First-principles data

[DFT-LDA] AgAlO2 (silver aluminum oxide) in Pna2_1, #33, sheared by +3.6% between the [001] and [010] axes: strain energy Es = 1.544 meV atom⁻¹, shearing stress (τ) = 1.139 GPa
[vdW-DF3-opt2] rock-salt InSe in Fm-3m, #225, (001) biaxial strain, ε = +1.5% (remark: doubtful: the k-mesh, or the interpolation on it, may be too coarse): strain energy Es = 3.312 meV atom⁻¹, mean in-plane normal stress in the tension-positive convention = 0.971 GPa